We ran r2SCAN ΔSCF on r2SCAN+rVV10 geometries on a surface Hf atom (bonded to 6 O, and to C of the adsorbate; 1.6 Å below the adsorbate-free surface's top heavy atom) beside intact adsorbed hexafluorobutadiene on OH-terminated m-HfO2(-111) (terminal OH: 2.3 nm⁻², bridging OH: 2.3 nm⁻²) (adsorption density 0.76 nm⁻²) (remark: its lab check passed, but had no case like this; a bond of the surface opens; less sure for a transition metal in a compound) and found that its core-level Hf 4f7/2 binding-energy shift (relative to the substrate's own line) is -0.30 eV, its initial-state part of the Hf 4f7/2 shift (relative to the substrate's own line) is -0.30 eV and its final-state (screening) part of the Hf 4f7/2 shift (relative to the substrate's own line) is 0.00 eV.